{"compound": "WNiB2", "space_group": "P2_1/m", "system": "(101) facet, non-spin-polarized", "method": "r2SCAN", "surface energy [J m-2]": 2.59}
{"compound": "rock-salt sodium iodide", "system": "(100) facet", "method": "r2SCAN+rVV10", "surface energy [J m-2]": 0.20}
{"compound": "tetragonal tin monophosphide", "system": "(101) facet", "method": "r2SCAN", "surface energy [J m-2]": 0.35}
{"compound": "PbPo", "space_group": "Fm-3m", "system": "(211) surface", "method": "r2SCAN+rVV10", "surface energy [J m-2]": 0.45}
{"compound": "YAgCd", "space_group": "P-62m", "system": "(20-21) facet", "method": "PBEsol", "surface energy [J m-2]": 1.15}
{"compound": "Sn6As2P3S", "space_group": "Cmmm", "system": "(010) facet", "method": "r2SCAN", "surface energy [J m-2]": 0.37}
{"compound": "ZrCu2Cd", "space_group": "Fm-3m", "system": "(111) facet", "method": "r2SCAN", "surface energy [J m-2]": 1.73}
{"compound": "Nb6SnBi", "space_group": "Pm-3", "system": "(110) facet", "method": "PBEsol", "surface energy [J m-2]": 2.12}
{"compound": "SrMg6Cd2", "space_group": "P4/mmm", "system": "(111) facet", "method": "r2SCAN", "remark": "perhaps lowered by a distortion", "surface energy [J m-2]": 0.71}
{"compound": "PrPd5Zn2", "space_group": "I4/mmm", "system": "(001) facet", "method": "PBEsol", "surface energy [J m-2]": 1.49}
{"compound": "rock-salt tin telluride", "space_group": "Fm-3m", "system": "(100) facet", "method": "r2SCAN+rVV10", "surface energy [J m-2]": 0.34}
{"compound": "TiAu2Cd", "space_group": "Fm-3m", "system": "(111) surface", "method": "PBEsol", "surface energy [J m-2]": 1.28}
{"compound": "WNiIr2", "space_group": "Cmcm", "system": "(001) facet, non-spin-polarized", "method": "PBEsol", "surface energy [J m-2]": 2.73}
{"compound": "La3Mg2Ag3Cd", "space_group": "Amm2", "system": "(100) surface", "method": "r2SCAN", "surface energy [J m-2]": 0.95}
{"compound": "PrPd5Cu2", "space_group": "I4/mmm", "system": "(112) facet", "method": "PBEsol", "surface energy [J m-2]": 1.62}
{"compound": "perovskite potassium nickel trifluoride", "system": "(210) facet", "method": "r2SCAN+U", "surface energy [J m-2]": 0.85}